Computed values

With r2SCAN meta-GGA, we obtain for V_In with 2 added H near the a-HfO2/a-In2O3 interface (3.0 Å deep in a-In2O3, measured from interface 1) (remark: one site in one model; shallow levels aren't counted; includes a wider rearrangement of the stack) a stable charge state at the VBM of amorphous In2O3 of 5 e and a stable defect charge for the Fermi level at the bottom of the conduction band of amorphous In2O3 of -1 e.